Calculated properties

formula & symmetry & method & remark & E$_{form}$ [eV/atom] \\
\hline
orthorhombic Cs$_{2}$Ag$_{2}$HfSe$_{4}$ & C222, orthorhombic & r2SCAN meta-GGA & - & -1.2 \\
rhombohedral Na$_{2}$Li$_{2}$CaP$_{2}$ & R$\bar{3}$m, rhombohedral & DFT (PBEsol) & - & -0.7 \\
tetragonal Mg$_{2}$ZnSe$_{2}$Te & I$\bar{4}$m2, tetragonal & r2SCAN+SOC & - & -1.1 \\
TiNiSb & P63mc & r2SCAN+rVV10 & - & -0.5 \\
cubic CaLaAuZn & F$\bar{4}$3m, cubic & SOGGA & - & -0.5 \\
MgAgSn & P63/mmc & SOGGA & - & -0.1 \\
Hf2Sn2Te5S3 & P1 & HSE06+D3(BJ) & doubtful: it includes the strain energy of another functional's geometry & -0.7 \\
orthorhombic Hf$_{3}$NiN & Cmcm, orthorhombic & AM05 & - & -1.1 \\